Simulation summary

tetragonal ScY2Zn3 [P4/mmm, no. 123] was studied in PET-OMAD-S (machine-learned potential), where its modulus of rigidity (Hill average) equals 32.81 GPa, its isotropic Young's modulus in the Voigt–Reuss–Hill (VRH) scheme equals 84.03 GPa, its c11 equals 86.84 GPa, its c12 equals 50.97 GPa, its c13 equals 51.79 GPa and its c33 equals 92.26 GPa.
wurtzite germanium carbide [P6_3mc, no. 186] was studied in PET-OMAD-S (machine-learned potential), where its modulus of rigidity (Hill average) equals 151.4 GPa, its isotropic Young's modulus in the Voigt–Reuss–Hill (VRH) scheme equals 353.5 GPa, its highest zone-center phonon frequency of the computed cell equals 767.1 cm⁻¹, its enthalpy of mixing ΔH_mix with respect to pure P63/mmc germanium and P63/mmc carbon equals 350.1 meV/atom, its ν_VRH equals 0.167 and its isotropic aggregate VP equals 8.008 km s⁻¹.
Within PBEsol, tetragonal AlGa2InSb4 [I-4, no. 82] is found to have a modulus of rigidity (Hill average) of 27.66 GPa, an isotropic Young's modulus in the Voigt–Reuss–Hill (VRH) scheme of 70.04 GPa, a highest zone-center phonon frequency of the computed cell of 297.6 cm⁻¹, an InAl3Sb4–InGa3Sb4 mixing energy (I-42m endmembers as reference) of 1.507 meV/atom, a ν_VRH of 0.266 and an empirical Vickers hardness estimate of 4.177 GPa.
orthorhombic AgAlSrZn2 [Imm2, no. 44] was studied in MACE-MPA-0 (machine-learned potential), where its modulus of rigidity (Hill average) equals 20.29 GPa, its isotropic Young's modulus in the Voigt–Reuss–Hill (VRH) scheme equals 53.60 GPa, its ν_VRH equals 0.321, its isotropic aggregate VP equals 3.780 km s⁻¹, its transverse acoustic velocity vT in polycrystalline form equals 1.940 km s⁻¹ and its Debye temperature derived from elastic moduli equals 231.7 K.
tetragonal AlCs2H5 [P4/mmm, no. 123] was studied in PBEsol, where its modulus of rigidity (Hill average) equals 15.74 GPa, its isotropic Young's modulus in the Voigt–Reuss–Hill (VRH) scheme equals 37.36 GPa, its c11 equals 42.85 GPa, its c12 equals -0.45 GPa and its c13 equals 11.33 GPa.
Within PET-MAD-S 1.6 (machine-learned potential), tetragonal GeZn2Zr [P4/mmm, no. 123] is found to have a modulus of rigidity (Hill average) of 56.16 GPa, an isotropic Young's modulus in the Voigt–Reuss–Hill (VRH) scheme of 143.3 GPa, a c11 of 185.6 GPa, a c12 of 94.40 GPa, a c13 of 68.81 GPa and a c33 of 140.3 GPa.
Within PBEsol, InSb2Te [P-1] is found to have a modulus of rigidity (Hill average) of 15.70 GPa, an isotropic Young's modulus in the Voigt–Reuss–Hill (VRH) scheme of 42.15 GPa, a ν_VRH of 0.342, an isotropic aggregate VP of 3.082 km s⁻¹, a transverse acoustic velocity vT in polycrystalline form of 1.509 km s⁻¹ and a Debye temperature derived from elastic moduli of 163.8 K.
Within optB88-vdW, tetragonal Ba2FHI2 [P-4m2, no. 115] is found to have a modulus of rigidity (Hill average) of 17.92 GPa, an isotropic Young's modulus in the Voigt–Reuss–Hill (VRH) scheme of 45.74 GPa, a c11 of 58.91 GPa, a c12 of 24.90 GPa and a c13 of 26.38 GPa.
Within PBEsol, orthorhombic CdHg4S2Se3 [Imm2, no. 44] is found to have a modulus of rigidity (Hill average) of 14.94 GPa, an isotropic Young's modulus in the Voigt–Reuss–Hill (VRH) scheme of 41.08 GPa, a ν_VRH of 0.375, an isotropic aggregate VP of 3.178 km s⁻¹, a transverse acoustic velocity vT in polycrystalline form of 1.420 km s⁻¹ and a Debye temperature derived from elastic moduli of 158.5 K.
tetragonal MoNb2Ru3 [P4/mmm, no. 123] was studied in PET-OMat-S (machine-learned potential), where its modulus of rigidity (Hill average) equals 55.33 GPa, its isotropic Young's modulus in the Voigt–Reuss–Hill (VRH) scheme equals 153.9 GPa, its c11 equals 324.2 GPa, its c12 equals 175.3 GPa, its c13 equals 193.9 GPa and its c33 equals 331.8 GPa.
Ag2GaAlSe4 [I-42m] was studied in MACE-MPA-0 (machine-learned potential), where its modulus of rigidity (Hill average) equals 16.08 GPa, its isotropic Young's modulus in the Voigt–Reuss–Hill (VRH) scheme equals 43.47 GPa, its c11 equals 57.08 GPa, its c12 equals 41.88 GPa, its c13 equals 42.17 GPa and its c33 equals 79.47 GPa.
Within PET-OMAD-S (machine-learned potential), tetragonal K2Li2SeTe [P4mm, no. 99] is found to have a modulus of rigidity (Hill average) of 13.75 GPa, an isotropic Young's modulus in the Voigt–Reuss–Hill (VRH) scheme of 34.16 GPa, a c11 of 43.26 GPa, a c12 of 9.35 GPa, a c13 of 14.94 GPa and a c33 of 33.95 GPa.
Nb3Cu [Pm-3n] was studied in PET-OMAD-S (machine-learned potential), where its modulus of rigidity (Hill average) equals 44.89 GPa, its isotropic Young's modulus in the Voigt–Reuss–Hill (VRH) scheme equals 122.7 GPa, its c11 equals 263.3 GPa, its c12 equals 97.20 GPa, its c44 equals 28.97 GPa and its ν_VRH equals 0.366.
monoclinic N2O3Sc4 [C2/m, no. 12] was studied in MACE-MPA-0 (machine-learned potential), where its modulus of rigidity (Hill average) equals 79.46 GPa, its isotropic Young's modulus in the Voigt–Reuss–Hill (VRH) scheme equals 201.7 GPa, its ν_VRH equals 0.269, its isotropic aggregate VP equals 8.153 km s⁻¹, its transverse acoustic velocity vT in polycrystalline form equals 4.582 km s⁻¹ and its Debye temperature derived from elastic moduli equals 654.5 K.
Within r2SCAN, tetragonal Co2In3Ni [P4/mmm, no. 123] (remark: doubtful) is found to have a modulus of rigidity (Hill average) of 59.08 GPa, an isotropic Young's modulus in the Voigt–Reuss–Hill (VRH) scheme of 153.9 GPa, a c11 of 181.1 GPa, a c12 of 107.5 GPa, a c13 of 101.8 GPa and a c33 of 185.5 GPa.
Within PET-OMAD-S (machine-learned potential), tetragonal AgCdCuGeTe4 [I-4, no. 82] is found to have a modulus of rigidity (Hill average) of 16.41 GPa, an isotropic Young's modulus in the Voigt–Reuss–Hill (VRH) scheme of 44.20 GPa, a highest zone-center phonon frequency of the computed cell of 214.4 cm⁻¹, a Cu2CdGeTe4–Ag2CdGeTe4 mixing energy (I-42m endmembers as reference) of -1.052 meV/atom, a ν_VRH of 0.347 and an isotropic aggregate VP of 3.397 km s⁻¹.
hexagonal Ge2Ni3Ru3Si [P-62m, no. 189] was studied in MACE-MPA-0 (machine-learned potential), where its modulus of rigidity (Hill average) equals 78.52 GPa, its isotropic Young's modulus in the Voigt–Reuss–Hill (VRH) scheme equals 208.8 GPa, its c11 equals 302.3 GPa, its c12 equals 122.7 GPa, its c13 equals 183.5 GPa and its c33 equals 252.2 GPa.
Within SevenNet-l3i5 (machine-learned potential), tetragonal BaScSn [P4/nmm, no. 129] (remark: doubtful: it relaxed to a cell whose proportions differ from the given one's by over 8%) is found to have a modulus of rigidity (Hill average) of 12.38 GPa, an isotropic Young's modulus in the Voigt–Reuss–Hill (VRH) scheme of 31.97 GPa, a c11 of 45.93 GPa, a c12 of 14.11 GPa, a c13 of 20.20 GPa and a c33 of 30.75 GPa.
orthorhombic Cs2LiMn2NaTe4 [C222, no. 21] was studied in PET-OMat-S (machine-learned potential) (remark: not the ground state), where its modulus of rigidity (Hill average) equals 9.25 GPa, its isotropic Young's modulus in the Voigt–Reuss–Hill (VRH) scheme equals 23.20 GPa, its highest zone-center phonon frequency of the computed cell equals 321.7 cm⁻¹, its CsLiMnTe2–CsNaMnTe2 mixing energy (I-4m2 endmembers as reference) equals -3.196 meV/atom, its ν_VRH equals 0.254 and its isotropic aggregate VP equals 2.538 km s⁻¹.
Within SevenNet-l3i5 (machine-learned potential), Zn2SnPbSb4 [I-4] is found to have a modulus of rigidity (Hill average) of 9.34 GPa, an isotropic Young's modulus in the Voigt–Reuss–Hill (VRH) scheme of 26.00 GPa, a highest zone-center phonon frequency of the computed cell of 176.0 cm⁻¹, a ZnSnSb2–ZnPbSb2 mixing energy (I-42d endmembers as reference) of -14.27 meV/atom, a ν_VRH of 0.391 and an isotropic aggregate VP of 2.991 km s⁻¹.
Within MACE-MPA-0 (machine-learned potential), NaSbTi2O6 [C2/m] is found to have a modulus of rigidity (Hill average) of 33.38 GPa, an isotropic Young's modulus in the Voigt–Reuss–Hill (VRH) scheme of 86.43 GPa, a ν_VRH of 0.294, an isotropic aggregate VP of 5.631 km s⁻¹, a transverse acoustic velocity vT in polycrystalline form of 3.039 km s⁻¹ and a Debye temperature derived from elastic moduli of 405.4 K.
tetragonal InNi2Pd [P4/mmm, no. 123] was studied in SevenNet-l3i5 (machine-learned potential), where its modulus of rigidity (Hill average) equals 51.14 GPa, its isotropic Young's modulus in the Voigt–Reuss–Hill (VRH) scheme equals 136.4 GPa, its c11 equals 187.6 GPa, its c12 equals 123.1 GPa, its c13 equals 111.2 GPa and its c33 equals 169.8 GPa.
Within PBEsol, orthorhombic Hg2MgTe3 [Imm2, no. 44] is found to have a modulus of rigidity (Hill average) of 12.93 GPa, an isotropic Young's modulus in the Voigt–Reuss–Hill (VRH) scheme of 34.99 GPa, a ν_VRH of 0.353, an isotropic aggregate VP of 2.942 km s⁻¹ and a transverse acoustic velocity vT in polycrystalline form of 1.404 km s⁻¹.
Within PBEsol, rhombohedral lithium thioindate [R-3m, no. 166] is found to have a modulus of rigidity (Hill average) of 36.08 GPa, an isotropic Young's modulus in the Voigt–Reuss–Hill (VRH) scheme of 88.49 GPa, a c11 of 125.7 GPa, a c12 of 35.93 GPa and a c13 of 24.20 GPa.